Simulation summary

HfO2 (Pca2_1, no. 29), O(i)-Ti(Hf) associate, charge +1, spin 1/2, about C1 symmetry, nucleus: O with 3 Hf at 2.05 to 2.13 Å and 1 Ti at 2.70 Å, 2.52 Å from the atom with the most spin by HSE (remark: this charge is never the stable one; the electron may be partly the host's own) -> principal ¹⁷O hyperfine value (smallest in size) -3.37 MHz, principal ¹⁷O hyperfine value (middle in size) -3.47 MHz, principal ¹⁷O hyperfine value (largest in size) -16.1 MHz, core-polarization part of the isotropic ¹⁷O hyperfine coupling 3.17 MHz